[optB86b-vdW on r2SCAN geometries] W [Im-3m], Sc impurity (remark: the same calculation in r2SCAN missed its lab check on differences between solutes): equilibrium E_a for diffusion via vacancies, from the ground-state site = 4.99 eV
[RPBE on r2SCAN geometries] Ag [Fm-3m], Ir impurity (remark: the same calculation in r2SCAN missed its lab check on differences between solutes): equilibrium E_a for diffusion via vacancies, from the ground-state site = 2.02 eV
[PBEsol on r2SCAN geometries] Al [Fm-3m], dissolved Cd (remark: the same calculation in r2SCAN missed its lab check on differences between solutes): equilibrium E_a for diffusion via vacancies, from the ground-state site = 1.22 eV